Computed values

hexagonal ordered GaSe0.75S0.25 in P63mc
functional: HSE06+D3(BJ)
E_form: -0.71 eV per atom

orthorhombic TiMoPtNi in Pmmm
functional: PET-OMat-S (machine-learned potential)
E_form: -0.42 eV per atom

rhombohedral CuNbO3 in R-3
functional: r2SCAN meta-GGA
remark: doubtful: two programs disagree under PBEsol
E_form: -2.12 eV per atom

cubic CsVN2 in Fd-3m
functional: PET-OMAD-S (machine-learned potential)
E_form: -0.93 eV per atom